vdW-DF3-opt2 run on AuPd4 (R-3m) (remark: doubtful: it includes the strain energy of another functional's geometry) finished: energy relative to the I4/mmm phase = 9.77 meV atom⁻¹
r2SCAN run on CaC2-II (remark: doubtful: it includes the strain energy of another functional's geometry) finished: energy relative to the I4/mmm phase = -3.55 meV atom⁻¹
RPA@r2SCAN run on TiNi3 (P63/mmc) finished: energy relative to the I4/mmm phase = -29.15 meV atom⁻¹
SCAN run on CaO2 (I41/amd) (remark: doubtful: it includes the strain energy of another functional's geometry) finished: energy relative to the I4/mmm phase = 744.1 meV atom⁻¹